Calculated properties

According to r2SCAN, an O atom (bonded to 1 In and 2 Ga; to 2 In and 2 Ga without the defect; 2.55 Å from the defect) at an O vacancy with one H 3.3 Å away (charge -1; as H on metal; the missing O was bonded to 1 In and 2 Ga; the metals nearest to the vacant site are In at 1.5 Å, Ga at 1.7 Å, Ga at 2.7 Å, Ga at 3.5 Å and In at 3.7 Å) in amorphous InGaO_x (In/Ga = 1/1) (remark: not checked against measurements; a learned potential made the glass; metals trap two of the electrons, and in HSE06 such forms are almost never as stable as charge +1; without the cell's charged background, about 0.2 eV higher per unit of positive charge; with the core hole its sign may differ) has an initial-state ΔBE(O 1s) vs. the O mean in the defect-free film of -0.19 eV and an initial-state O 1s core-level shift (CLS) from the same atom's binding energy in the pristine structure of -0.29 eV. At the r2SCAN level, an O atom (bonded to 2 Ga and 1 Zn; to 2 Ga without the defect; 3.26 Å from the defect) at interstitial H (charge -1; as a hydroxyl; nearest metals Ga at 2.2 Å, Ga at 2.7 Å, Ga at 2.7 Å, Ga at 2.8 Å and In at 3.0 Å) in amorphous In-Ga-Zn-O (In:Ga:Zn = 1:4:1) (remark: not checked against measurements; a learned potential made the glass; metals trap two of the electrons, and in HSE06 such forms are almost never as stable as charge +1; includes a lasting rearrangement of the glass; without the cell's charged background, about 0.2 eV higher per unit of positive charge; with the core hole its sign may differ) shows an initial-state ΔBE(O 1s) vs. the O mean in the defect-free film of -0.71 eV and an initial-state O 1s core-level shift (CLS) from the same atom's binding energy in the pristine structure of -0.24 eV.